1. CSe2 (space group P4_2/mnm), 3 GPa, relaxed from the P41212 structure: r²SCAN+D3(BJ) enthalpy relative to the P42/mnm structure -0.67 meV/atom
2. RhIn3 intermetallic (space group Pnma), external pressure of 4 GPa: PET-MAD-S 1.6 (machine-learned potential) enthalpy relative to the P42/mnm structure -14.33 meV/atom
3. CS2 (space group Pbcn), external pressure of 2 GPa: OFR2 (remark: doubtful: it includes the strain energy of another functional's geometry) enthalpy relative to the P42/mnm structure -10.85 meV/atom
4. CTe2 (space group P4_12_12), external pressure of 2 GPa: PET-MAD-S 1.6 (machine-learned potential) (remark: doubtful: it includes the strain energy of another functional's geometry) enthalpy relative to the P42/mnm structure -232.3 meV/atom